amorphous phase of InGaZnO4 (3 K/ps quench), O atom (bonded to 2 In, 1 Ga and 1 Zn; to 1 In, 1 Ga and 1 Zn without the defect; 3.56 Å from the defect) at interstitial H (charge +1; as a hydroxyl; nearest metals Zn at 2.5 Å, Zn at 2.6 Å, In at 2.7 Å, Zn at 2.9 Å and Zn at 3.0 Å) by HSE06 on r²SCAN geometries (remark: such values missed their lab check; a learned potential made the glass) → ¹⁷O QCC (C_Q) 1.98 MHz